Computed values

| Formula | Space group | Functional | Elongation of the Wulff shape | Particle flatness (Wulff model) | Surface energy weighted by Wulff facet area fractions [J/m2] | Formation energy of a 5 nm nanoparticle [eV atom⁻¹] | Sphericity of the Wulff shape | Contribution of {001} to the surface area of the equilibrium crystal shape (ECS) [%] |
|---|---|---|---|---|---|---|---|---|
| tetragonal Ni2B | I4/mcm, #140 | r2SCAN | 1 | 1.01 | 2.47 | -0.125 | 0.97 | 3 |